DFT results

Formula & Space group & System & Theory & Remark & Result \\
\hline
OH-terminated m-ZrO$_{2}$(-111) (4.5 bridging OH nm⁻²) & - & surface Zr atom (bonded to 6 O, and to Cl of the adsorbate; 1.2 Å below the adsorbate-free surface's top heavy atom) beside reacted SiH2Cl2 (split into SiH2 (on O) and 2 × Cl (on Zr)), surface coverage 0.75 nm⁻² & PBEsol ΔSCF on r2SCAN+rVV10 geometries & its lab check passed, but had no case like this; other products may be lower; less sure for a transition metal in a compound & E$_{B}$(Zr 3d5/2) − E$_{B}$(substrate Zr 3d5/2) 0.17 eV \\
amorphous SiO$_{2}$ with 4.1 OH per 100 Å² of surface & - & ZrCl4 adsorbed, cell footprint 1.45 nm² & r2SCAN+rVV10 & one patch of a glass that a learned potential made; the slab has a lower form & dipole moment change per cell upon adsorption (positive end outward = positive) -0.62 e Å; ΔE$_{ZPE}$ of adsorption 0.04 eV; molar entropy of adsorption (harmonic) at 250 °C and 1 bar -181 J/(mol K) \\
amorphous InGaZnO$_{4}$ with 6.9 OH per 100 Å² of surface & - & tetrakis(dimethylamido)hafnium adsorbed on a full inhibitor layer of aniline (bound by aniline + OH* → C6H6N* + H2O; 4.3 per nm²), cell footprint 1.16 nm² & transition-state theory on HSE06-D3(BJ)//r2SCAN+rVV10 & not checked against measurements; one patch of a glass that a learned potential made; the slab has a lower form; with estimated vibrations & Arrhenius activation energy for molecular desorption (250 °C) 0.75 eV; log10 of the rate coefficient for molecular desorption in s⁻¹ at 150 °C 10.2; log10 of the rate coefficient for molecular desorption in s⁻¹ at 250 °C 11.9; log10 of the rate coefficient for molecular desorption in s⁻¹ at 350 °C 13.0 \\
hydroxylated β-Ga2O3(010), with 5.8 terminal OH and 5.8 bridging OH per nm², after replacing 8.7 OH per nm² by Br & - & 1.37 nm² cell & r2SCAN+rVV10 & a rebuilt layer, which a real surface needn't reach & average Bader charge on added Br atoms coordinated to 1 Ga -0.51 e; mean Br-Ga bond length for added Br bonded to 1 Ga 2.294 angstrom \\
tetragonal Nb$_{3}$Si$_{2}$ & P4/mbm, No. 127 & r2SCAN-relaxed structure & DFT (r2SCAN) & - & (ρ₀λ)_a, constant mean free path 11.1 ×10⁻¹⁶ Ω m²; ρ₀λ product along c (constant mean free path approximation) 18.8 ×10⁻¹⁶ Ω m²; ρ·λ (constant-MFP model, with ρ taken as 3/Tr σ) 12.8 ×10⁻¹⁶ Ω m² \\
polar Pca2₁ orthorhombic HfO$_{2}$ & - & (111)-oriented layer strained biaxially by -3%, whole-crystal polarization flip in which oxygen goes through the planes of metal atoms, by way of Pbcm & DFT-LDA & not checked against measurements & polarization reversal barrier 136.9 meV per formula unit; ferroelectric polarization P$_{s}$ along c, half of the total reversal 2P_s 65.0 μC/cm² \\
Ru & P63/mmc & step along [0001] on the (10-10) surface, unreconstructed, terrace ending in a close pair of planes, one layer high, from the vicinal (6-1-50) surface with terraces 14.8 Å wide, second lowest-energy edge termination in PBEsol, whose least coordinated atom is Ru with 5 neighbours, mean over the Ru atoms with 9 neighbours within 3.15 Å & DFT (PBEsol) & - & atomic shift from the bulk-truncated position perpendicular to the vicinal plane (positive toward the vacuum) -0.01 angstrom; average change from bulk in the lengths of bonds to neighboring atoms -0.8 %; occupied d-band center relative to the Fermi level -2.95 eV \\
Si0.5Ge0.5(100)-(2×1), with one Cl on each dimer atom & - & etch step (*Si)2GeCl2 + Cl(g) → (*Si)GeCl3 + *Si• (Cl• breaking the Ge-Si back bond, from the Ge side; once the site has reacted with 1 Cl2), at a site where one Ge atom starts bonded to Cl at 2.14, Cl at 2.24, Si at 2.37, Si at 2.46 Å, 1.22 nm² cell & rev-vdW-DF2//r2SCAN+rVV10 & r2SCAN+rVV10 missed its lab check on barriers; includes the strain of a crowded layer; its electronic state is in doubt; one random arrangement of the alloy; semilocal DFT tends to lower or remove radicals' barriers; the etchant has already bound at the start; the path was followed in a higher electronic state; the saddle covers only part of the step; the saddle may be that of another motion & transition-state energy relative to the final state, E$_{TS}$ − E$_{FS}$ 0.47 eV \\